When LiCuZn2 in Pmma is calculated with r2SCAN meta-GGA, the calculated density is 6.39 g cm⁻³, the cohesion energy is 2.24 eV per atom and the N(EF) is 0.24 per eV per atom.
In the lab, K2S5 (P212121) shows a density of 2.13 g/cm³. We ran r²SCAN+rVV10 on potassium pentasulfide in P212121 and found that its calculated density is 2.23 g cm⁻³, its energy above the convex hull of competing phases is -11 meV/atom and its cohesion energy is 3.18 eV per atom.